DFT results

## Cs<sub>2</sub>Mn<sub>3</sub>FeSb<sub>4</sub> [Cmme, No. 67]
DFT (r2SCAN) results
volume: 31.2 Å^3/atom